DFT results

| Compound | Symmetry | Functional | avg. NN distance at the Ni site (6 neighbors) [Å] |
|---|---|---|---|
| NiV2Te4 | #12 | r²SCAN | 2.670 |